DFT results

## LuFeO3 orthoferrite
vdW-DF-cx results
remark: in its own antiferromagnetic order
net moment: 0.0 μB/atom
experiment: saturation moment per atom = 0.0108 μB (orthoferrite, in a saturating field, weak ferromagnetic moment of canted antiferromagnet)

## 1T-vanadium diselenide
PBE+U results
net moment: 0.4 μB/atom

## perovskite potassium cobalt fluoride
r2SCAN results
remark: in its own antiferromagnetic order
net moment: 0.0 μB/atom

## YbAgGe (ytterbium silver germanide) (space group P-62m, No. 189)
PBE results
net moment: 0.0 μB/atom